Calculated properties

Task: estimate the r²SCAN result for MgBeZn2Te4 (P3m1).
Answer: volume 28.3 Å³/atom

Task: estimate the r2SCAN+SOC result for LaIrRhSb2 (P4/nmm).
Answer: mean density of states in a window of roughly ±0.2 eV centred on EF 0.720 states/eV per atom

Task: estimate the HSE06 result for mullite-type Bi2Al4O9.
Answer: E_f -2.50 eV/atom

Task: estimate the WC result for the (10-11) surface of Au3Ag2Sn3 (P63/mcm) (11.2 Å film).
Answer: work function φ 4.33 eV

Q: What does r2SCAN+D4 give for a (010)-oriented surface of Na2TlAs (P2_1/m) (4.5 Å film)?
A: The ionization energy is 2.91 eV.

Task: estimate the r²SCAN result for Hf2Pd2Au (Cmcm).
Answer: volume 17.9 Å³/atom

Task: estimate the HSE06 result for SrIr2SnSb (P4/nmm).
Answer: E_f -0.59 eV/atom

Task: estimate the HSE06 result for CsRbHg3Sn2S8 (P1) (remark: doubtful: it relaxed to a cell whose proportions differ from the given one's by over 8%).
Answer: isotropic shear modulus μ (Hill approximation) 3.60 GPa, Hill Young's modulus EH 9.03 GPa, mixing enthalpy with respect to P-1 Cs2Hg3Sn2S8 and P-1 Rb2Hg3Sn2S8 0.515 meV per atom, isotropic Poisson ratio (VRH) 0.253, longitudinal sound velocity vl (polycrystalline) 1.552 km/s and isotropic aggregate VS 0.892 km/s

Q: What does r2SCAN+rVV10 give for a (110)-oriented surface of zirconium germanate (ZrGeO4) (I4_1/amd) (9.5 Å film)?
A: The calculated minimum direct band gap is 4.263 eV.

Q: What does LDA give for a (100)-oriented surface of V7Sn (I4/mmm) (8.5 Å film)?
A: The mean density of states in a window of roughly ±0.2 eV centred on EF is 1.421 states/eV per atom.

Task: estimate the N12 result for the (110) surface of VNbO4 (C2/m) (3.7 Å film).
Answer: maximum atom-resolved spin moment 1.764 Bohr magnetons

Task: estimate the r²SCAN result for CaPb2 (Pnma).
Answer: density ρ 8.131 g/cm³, average nearest-neighbor distance ⟨dNN⟩ 3.214 angstrom, lattice parameter a 9.193 angstrom, length of lattice vector b 6.966 angstrom, cell length c 11.60 angstrom and average distance between Ca and its 9 nearest neighbours 3.434 angstrom

Task: estimate the LDA result for Sr5Bi2O2 (P4/mmm).
Answer: compression modulus 55 GPa

Q: What does PBEsol give for a (110)-oriented surface of Pb5SSe2Te2 (I4mm) (8.8 Å film)?
A: The ionization energy is 4.64 eV.

Task: estimate the HSE06 result for a (100)-oriented surface of Rb4OBr2 (I4/mmm) (5.4 Å film).
Answer: average nearest-neighbor distance ⟨dNN⟩ 2.883 angstrom, vertical distance between the film's topmost and bottommost nuclei 3.226 angstrom and shortest interatomic distance 2.591 angstrom

Task: estimate the HSE12s result for a neutral Sn-on-Al antisite in Hf5AlSn2 (C2/c) (32-atom cell).
Answer: mean density of states in a window of roughly ±0.4 eV centred on EF 0.619 states/eV per atom

Q: What does PET-OMat-S (machine-learned potential) give for MnFe2B (I-4) (remark: without LO-TO splitting)?
A: The highest Γ-point phonon frequency is 577 cm^-1.

Task: estimate the PBEsol result for SrPb5Te6 (P-31m).
Answer: volume 34.3 Å³/atom

Q: What does DD-PBE0 give for a neutral Sc vacancy (site 2 of 4) in Sc7AlN8 (Pmmm) (32-atom cell)?
A: The calculated largest Eg near the Fermi energy is 0.444 eV and the calculated E_LUMO − E_HOMO is 0.000 eV.

Q: What does PBEsol give for In5PAs2Sb2 (I-4m2)?
A: The softest optical mode frequency at q = 0 (negative if unstable) is 28.83 cm^-1.

Task: estimate the PET-OMat-S (machine-learned potential) result for Au2CuZn4 (R-3m) (remark: without LO-TO splitting).
Answer: highest Γ-point phonon frequency 172 cm^-1

Task: estimate the HSE06+D3 result for a two-dimensional (2D) nanosheet of KSnFBr2 (P2_1/m) (2 layers).
Answer: ionization energy 6.41 eV

Q: What does HSE03 give for a (001) slab of Ag4Cu5 (about 12 Å thick ({531} on the underlying cubic axes), with Rh for the outermost Ag)?
A: The work function φ is 4.45 eV.

Q: What does r²SCAN give for MgZnSiO4 (P2/m)?
A: The electron effective mass is 0.37 mₑ.

Task: estimate the r²SCAN result for a (110)-oriented surface of calcium hexafluorotitanate (CaTiF6) (Fm-3m) (11.6 Å film).
Answer: specific surface energy 0.57 J/m^2

Task: estimate the BEEF-vdW result for L10 VIr (P4/mmm).
Answer: calculated band-gap energy 0.00 eV

Task: estimate the r²SCAN result for Zn5S2SeTe2 (Cm).
Answer: volume 23.5 Å³/atom

Q: What does HSE06 give for a neutral Ba vacancy (site 3 of 3) in Ba4Bi2O (P21/m) (28-atom cell) (remark: doubtful: the moment doesn't fit the electron count, so bands are partly filled on this k-mesh)?
A: The calculated largest Eg near the Fermi energy is 0.596 eV, the calculated E_LUMO − E_HOMO is 0.000 eV, the total spin moment ms of the cell is 1.25 Bohr magnetons and the maximum atom-resolved spin moment is 0.313 Bohr magnetons.

Q: What does SevenNet-0 (machine-learned potential) give for Cs2BiF6 (Fm-3m)?
A: The softest optical mode frequency at q = 0 (negative if unstable) is -62.53 cm^-1.

Task: estimate the r²SCAN result for the (110) surface of SrScCuSSe2 (Cmcm) (11.2 Å film).
Answer: ionization energy 4.82 eV

Q: What does revTPSS give for germanium ditelluride (GeTe2) (P4_12_12) (remark: doubtful: it includes the strain energy of another functional's geometry)?
A: The E_f is 0.03 eV/atom.

Task: estimate the PBEsol result for a B substitutional on C in Sn2Si7C (R3m) (1 in 4).
Answer: mean density of states in a window of roughly ±0.4 eV centred on EF 0.086 states/eV per atom